compound	space group	system	theory	remark	result
rhombohedral CdZnO2	R3m	uniaxial [0001] strain of +3%	PBE	-	strain energy E_s 5.562 meV per atom; uniaxial normal stress (compression negative) 4.312 GPa
MgScS2I	I-4m2	-	PBE	doubtful; without LO-TO splitting	maximum zone-center phonon frequency (no LO-TO splitting) 478 1/cm
GaAl4P5	Imm2	-1% uniaxial strain along [010]	r²SCAN	doubtful	CBM effective mass 0.33 m0
trigonal Mo4S7Se	P3m1	-	SevenNet-l3i5+D3(BJ) (machine-learned potential)	-	C44 8.16 GPa; isotropic Poisson ratio (VRH) 0.315